O vacancy in amorphous Ga–Zn–O with a cation ratio Ga:Zn of 1:2, 156-atom sample no. 6 by HSE06 (relaxed in HSE06) + transition-state theory with r²SCAN prefactors (remark: a learned potential made the glass; not checked against measurements) -> diffusion activation energy of the defect (charge state +2, 100–400 °C) 1.09 eV, log₁₀(D₀ / cm² s⁻¹) for charge state +2, 100–400 °C -1.5
fcc Ir(001)/Ir(001) interface with 6.8 × 10¹⁴ O atoms/cm² between the two sides, listed from the bottom up, close-packed rows parallel by r2SCAN (remark: this method missed its lab check; an idealized interface) -> smallest work of separation among the possible fracture planes 3.74 J/m^2